First-principles data

When ordered Si4Sn2.5Ge0.5C (Amm2) is calculated with DFT-LDA (remark: doubtful: it includes the strain energy of another functional's geometry), the formation energy referenced to the Pmm2 phases of Si4CGe3 and Si4CSn3 is 27.75 meV atom⁻¹.